Crystal  Space group  Functional  Result
zirconium(IV) carbonate  P2_1/c  r2SCAN+rVV10  mass density 3.20 g/cm3; energy relative to competing phases 23 meV per atom; cohesion energy 6.44 eV per atom
ScHfPt6  Fm-3m  DFT (r2SCAN)  mass density 18.20 g/cm3; energy relative to competing phases -5 meV per atom; cohesion energy 6.71 eV per atom; D(E_F) 0.42 per eV per atom
V14Mo31N48  P-31m  DFT (r2SCAN)  mass density 8.05 g/cm3; energy relative to competing phases 18 meV per atom; cohesion energy 5.84 eV per atom; D(E_F) 0.23 per eV per atom
Zr2CrB2  P4/mbm  DFT (r2SCAN)  mass density 6.38 g/cm3; cohesion energy 5.98 eV per atom; D(E_F) 0.507 per eV per atom